Calculated properties

1. MgCuAl2, (001)-oriented slab, thickness ≈ 11 Å: PBEsol work function φ 4.2 eV
2. Ta, (001) film, about 13 Å thick, with Ag for the outermost Ta: PBEsol work function φ 4.4 eV